Within r2SCAN meta-GGA, Rb2Cu2HfS4 [C222, No. 21] (uniaxial [001] strain of +1.5%) (remark: without LO-TO splitting) is found to have a top optical phonon of 386 cm⁻¹. Within r2SCAN meta-GGA, SrIr2P2 [P3_221, No. 154] is found to have a lowest optical phonon at the zone centre (negative if imaginary) of 97.83 cm⁻¹.